DFT results

PBEsol ΔSCF on r2SCAN+rVV10 geometries predicts that a surface Al atom (bonded to 3 N, and to Ru of the adsorbate; 0.3 Å above the adsorbate-free surface's top heavy atom) beside intact adsorbed Ru(EtCp)2 on clean AlN(10-10) surface (adsorbed at an areal density of 0.59/nm²) (remark: its lab check passed, but had no case like this; partly dissociated, with a bond stretched by over 18%) has an Al 2p3/2 BE shift from the substrate signal of 0.22 eV. r2SCAN ΔSCF on r2SCAN+rVV10 geometries gives an Al atom (in C2H6AlO; bonded to O and C, and to 2 O of the surface) of the adsorbed product of the step O-AlMe2* + H2O2 → O-AlMe(OMe)* + H2O (earlier: AlMe3 monomer binds at O-H and loses Me as CH4) on hydroxyl-terminated α-Al2O3(0001) at a bridging OH coverage of 15.3 nm⁻² (adsorbed at an areal density of 0.73/nm²) (remark: not checked against measurements; the product may have lower forms) a binding-energy shift ΔEB of the Al 2p3/2 level relative to Al with 3 C neighbors in gaseous Me3Al of -1.84 eV, an initial-state effect on the Al 2p3/2 CLBE shift, referenced to Al bonded to 3 C in AlMe3 vapor of -0.93 eV and a final-state (screening) contribution to the Al 2p3/2 core-level shift relative to Al bonded to 3 C in gaseous AlMe3 of -0.91 eV.